Computed values

r2SCAN+SOC gives CsZnInF6 (No. 149) (remark: doubtful) a hole effective mass (harmonic mean over directions) of 6.089 mₑ. r²SCAN predicts that CaSc2O4 (No. 227) has a hole effective mass (harmonic mean over directions) of 1.573 mₑ.